Simulation summary

Q: What does r²SCAN give for MgHf₃N₄ (C2/m)?
A: The net magnetization is 0.00 μB per atom.

Task: estimate the r2SCAN+rVV10 result for Sc₃Zr₂Sb₃ (P6₃/mcm).
Answer: shear elastic modulus 52 GPa and Young's modulus E 132 GPa

Q: What does r²SCAN give for ZrTiInN (P3̄m1)?
A: The density is 6.97 g/cm^3, the formation energy with respect to competing phases is 27 meV atom⁻¹, the E_coh is 5.58 eV/atom and the density of states at the Fermi energy is 0.43 per eV per atom.

Q: What does r2SCAN+U give for Na₂MnO₃ (C2/m)?
A: The net magnetization is 0.00 μB per atom.